formula  case  functional  remark  XPS chemical shift of Ti 2p3/2 from the substrate component [eV]  Ti 2p3/2 core-level shift from the substrate line (final-state part only) [eV]
TiO2(001) (anatase, hydroxylated, terminal OH at 4.7 nm⁻²)  surface Ti atom (bonded to 6 O; 1.5 Å below the adsorbate-free surface's top heavy atom; Ti-O 1.83 to 2.18 Å) beside intact adsorbed ZrCl4, θ = 0.78 nm⁻²  r2SCAN ΔSCF on r2SCAN+rVV10 geometries  its lab check passed, but had no case like this; the real surface's full reconstruction is left out; less sure, as electrons probably drifted into a level that the hole pulls down; less sure for a transition metal in a compound  0.00  0.01